An Ir substitutional on Zr in m-zirconium dioxide (q = -3) was studied in r²SCAN (remark: such values missed their lab check, which had only other elements), where its Zr 3d binding energy shift relative to defect-free bulk in the initial-state approximation (single atom 3.0 Å from the defect centre) equals -0.91 eV, its initial-state Zr 3d BE shift vs. pristine bulk (one atom at 3.1 Å from the defect center, lower-valued of 2 distinct environments there) equals -0.73 eV, its initial-state Zr 3d core-level shift (CLS, binding-energy scale) from pristine bulk for one atom in the shell 3.1 Å from the defect center, higher in value of the shell's 2 site classes equals -0.48 eV, its Zr 3d binding energy shift relative to defect-free bulk in the initial-state approximation (single atom 3.4 Å from the defect centre) equals -0.62 eV, its Zr 3d binding energy shift relative to defect-free bulk in the initial-state approximation (single atom 3.5 Å from the defect centre) equals -0.73 eV and its Zr 3d binding energy shift relative to defect-free bulk in the initial-state approximation (single atom 3.7 Å from the defect centre) equals -0.54 eV. Within r²SCAN, Au on W's site in amorphous Ni55W45 (mean over sites) (remark: not checked against measurements; a learned potential made the glass; only 1 site gave a value) is found to have a substitution energy relative to bulk Au and bulk W of 0.81 eV. Within HSE06, a Ba substitutional on Zn in rhombohedral indium gallium zinc oxide (R3m) (remark: the host's gap may be too narrow) is found to have a transition level ε(0/+) measured from the VBM of 0.16 eV and a transition level ε(0/+) measured down from the CBM of 2.90 eV. the reaction SiH3N(CH3)2* → N(CH3)2* + SiH3* on Si-terminated tetragonal MoSi2(112) precovered with 19.4 Mo per nm² (surface cell area 1.24 nm²) was studied in rev-vdW-DF2 (remark: the barrier may be too high, as the path starts above the reactants' lowest state; the surface itself rearranges; the layer rearranges into a higher form than its reference, and a lower one may exist), where its breaking N-Si bond distance at the TS equals 2.28 angstrom, its imaginary frequency of the transition state (magnitude, rigid slab) equals 249 cm-1, its transition-state net Bader charge of the adsorbate equals -1.00 e and its E_ZPE(TS) − E_ZPE(IS) equals -0.09 eV. A Co substitutional on Hf in hafnon (hafnium silicate) (charge 0, spin 5/2, about Cs symmetry, nucleus: Co with 6 O at 1.98 to 2.12 Å, part of the defect and with the most spin) was studied in r2SCAN on HSE06 geometries (remark: transition-metal guests' couplings missed their lab check; the orbital term is left out, and may be large; in a test radical the isotropic part was over 25% off the all-electron value), where its ⁵⁹Co Fermi contact coupling constant equals -123 MHz and its axial part (A_∥ − A_iso)/2 of the ⁵⁹Co hyperfine coupling equals 23.0 MHz. Within harmonic transition-state theory on r2SCAN+rVV10//rev-vdW-DF2, the reaction Cu(hfac)(cod)* → Cu(CF3C(O)CC(CF3)O)(cod)* + H* on Al/Cu-terminated η2-CuAl(001) (axes b < c < a) (cod: 1,5-cyclooctadiene, hfac: hexafluoroacetylacetonate) (remark: the same calculation in rev-vdW-DF2 missed its lab check on barriers; it probably has a faster way to split) is found to have a log10 of the backward rate constant in site⁻¹ s⁻¹ at 300 °C and unit coverages of -0.3 and a log10 of the fraction of gas-phase collisions with the surface that lead to reaction at 300 °C of 0.0. Li diffusing by the vacancy mechanism in tetragonal intermetallic Ru2Al3 (I4/mmm) (Ru-substitutional, in a pair with V_Ru, rich limits at Δμ_i = 0 or zero vacancy formation energy, whichever is reached first, without other compounds) was studied in optB86b-vdW on r2SCAN geometries (remark: the same calculation in r2SCAN missed its lab check; an upper bound; diffusion in real samples may be far faster), where its activation energy of diffusion with equilibrium vacancies, Ru-rich equals 5.13 eV and its activation energy of diffusion with equilibrium vacancies, Al-rich equals 3.46 eV. Within PBE0-D3(BJ)//ωB97X-D3(BJ), the gas-phase dissociative ionization Pd(OH)(Me-amd) + e⁻ → Pd(OH) + Me-amd⁺ (rearranged) + 2 e⁻ (Me-amd: N,N'-dimethylacetamidinato) (remark: not checked against measurements) is found to have a 0 K thermochemical limit for the reaction of 10.91 eV. A surface O atom (bonded to H and 2 Al, and to Co of the adsorbate; donating an H bond to O; 0.1 Å above the adsorbate-free surface's top heavy atom; one of 2 alike) beside the adsorbed product of the step O-H* + CoCp2 → O-Co(C5H5)* + CpH on hydroxylated α-Al2O3(0001) surface with 15.3 bridging OH groups per nm² (0.73 nm⁻² coverage) was studied in PBEsol ΔSCF on r2SCAN+rVV10 geometries (remark: its lab check passed, but had no case like this; the program warned about the relaxation's electronic state; the product may have lower forms), where its O 1s BE (vs. E_vac of the adsorbate-free surface, one-point calibration to experiment) equals 535.55 eV and its ΔE_B(O 1s) relative to the substrate line equals 1.21 eV. A Zr atom (in C11H24N3Zr; bonded to 3 N and 5 C, and to O of the surface) of reacted ZrCp(NMe2)3 (turned into C11H24N3Zr (with H from the slab, on O)) on β-Si3N4(0001) with 6.0 OH and 6.0 NH per nm² (coverage 0.67 per nm²) was studied in HSE06 ΔSCF on r2SCAN+rVV10 geometries (remark: its lab check passed, but had no case like this; the surface is metastable, as it has a lower form; its calibration, in a metal, may not carry over; other products may be lower; less sure for a transition metal in a compound), where its Zr 3d5/2 BE (vs. E_vac of the adsorbate-free surface, one-point calibration to experiment) equals 186.02 eV. An Y substitutional on Hf neighboring a Zr substitutional on Hf in monoclinic hafnia (P2_1/c) (charge 0, spin 1/2, about C1 symmetry, nucleus: O with 3 Hf at 2.04 to 2.16 Å, 2.74 Å from the atom with the most spin) was studied in DD-PBE0 on HSE06 geometries, where its ¹⁷O isotropic hyperfine coupling constant equals -10.5 MHz, its electron–nuclear dipolar coupling constant T for ¹⁷O (A∥ = A_iso + 2T) equals -11.6 MHz, its ¹⁷O quadrupole coupling constant equals -1.41 MHz and its ∫(ρ↑ − ρ↓) dV over the atom's Voronoi cell equals 0.067 electrons. The reaction Si-H* + Cu(acac)2 → Si-Cu(acac)* + Hacac (ligand exchange on a hydrogen-ended surface) on Si(100)-2×1 with both atoms of every dimer capped by a single H (1.18 nm² surface cell) was studied in RPBE//r2SCAN+rVV10 (remark: not checked against measurements; crowded by its periodic images), where its barrier height referenced to the adsorbed state equals 1.40 eV, its saddle-point energy relative to the separated reactants equals 1.86 eV, its reverse barrier from the adsorbed products equals 1.19 eV and its maximum uphill energy along the full pathway through desorption, from any state to any later one equals 1.86 eV. Within HSE06, an Al substitutional on Si neighboring an O substitutional on C in 4H-silicon carbide (most stable geometry for each charge state) (remark: not checked against measurements) is found to have a transition level ε(0/+) measured from the VBM of 2.57 eV, a d(E_T − E_V)/dp, +1/0 level of 20 meV/GPa and a pressure coefficient of E_C − ε(+1/0) of -18 meV/GPa. Ir diffusing by the vacancy mechanism in hexagonal titanium diboride (P6/mmm) (occupying the Ti lattice site, associated with a missing Ti atom) was studied in RPBE on r2SCAN geometries (remark: not checked against measurements; activation energies built on it missed their lab check), where its barrier to migration parallel to the (001) plane equals 5.33 eV, its upper bound on the migration barrier for three-dimensional diffusion equals 8.56 eV and its peak energy of the highest impurity–vacancy exchange step, measured from the most strongly bound impurity–vacancy pair equals 4.08 eV. Within HSE06 on r2SCAN geometries, an O atom (bonded to 1 In, 2 Ga and 1 Zn; 3.03 Å from the defect) at an O vacancy holding one H (charge -1; as H on metal; the missing O was bonded to 2 Ga and 1 Zn; nearest metals Ga at 1.7 Å, Zn at 1.9 Å, Ga at 2.5 Å, Zn at 3.2 Å and Ga at 3.3 Å) in amorphous oxide with a metal composition of In:Ga:Zn = 1:3:6 (remark: such values missed their lab check; a learned potential made the glass; it may ionize in a larger cell; metals trap two of the electrons, and in HSE06 such forms are almost never as stable as charge +1) is found to have a ¹⁷O NMR quadrupolar coupling parameter C_Q of -4.39 MHz. Pt(CH3)2(CO)2 adsorbed on Si-terminated PtSi(011) (axes b < a < c) with 5.7 Cl per nm² adsorbed beforehand (surface cell area 1.58 nm²) was studied in RPBE//rev-vdW-DF2 (remark: the same calculation in rev-vdW-DF2 missed its lab check on clean surfaces; the surface itself rearranges; it may split as it lands; it binds differently on the clean surface), where its ΔE_ads relative to the clean surface (positive = weaker adsorption) equals 0.42 eV.